Computed values

| crystal | space group | lab value | functional | energy of formation [eV per atom] |
|---|---|---|---|---|
| trigonal WLa2O6 | P-3 | WLa2O6 (phase not stated): formation enthalpy = -2807 kJ/mol | r2SCAN+U | -3.27 |
| tetragonal LiKO | P4/nmm | - | HSE06 | -1.30 |
| CuAs2O6 | C2/m | - | r2SCAN | -1.16 |
| trigonal AuTi4B7 | P-3m1 | - | r2SCAN | -1.01 |
| trigonal Zr2MgTbNaB5 | P-3m1 | - | r2SCAN+rVV10 | -0.73 |
| orthorhombic Zn12Cd17Rh27V6Ge | Fmm2 | - | r2SCAN | -0.36 |
| tetragonal Ni8Si | I4/mmm | - | r2SCAN | -0.17 |
| Ta4SbSe | Pmma | - | r2SCAN | -0.33 |
| CsGaTi2O6 | Immm | - | r2SCAN+rVV10 | -2.88 |
| monoclinic GeWO5 | P2/c | - | r2SCAN+U+rVV10 | -2.01 |
| rhombohedral double perovskite TaBiBa2O6 | - | - | HSE06 | -2.57 |
| trigonal Al2YCsSb2Te2 | P-3m1 | - | r2SCAN+rVV10 | -0.84 |